Simulation summary

Q: What does PBE give for Li2CS2O in Cc?
A: The electron effective mass m* is 1.70 m₀.

Q: What does PBE+D3(BJ) give for a neutral O vacancy (site 1 of 2) in GeSiO4 in C2221 (24-atom cell)?
A: The calculated widest band gap in the vicinity of the Fermi level is 4.227 eV and the calculated ε(lowest unoccupied) − ε(highest occupied) is 4.227 eV.

Task: estimate the revPBE result for Ti2HfC3 in P-3m1 (remark: doubtful: it includes the strain energy of another functional's geometry).
Answer: formation energy per atom -0.9 eV/atom

Task: estimate the PBE result for the (10-10) facet of MoTaN2 in P-3m1 (t_film = 9.9 Å) (remark: doubtful: it includes the strain energy of another functional's geometry).
Answer: surface energy per unit area 2.0 J m-2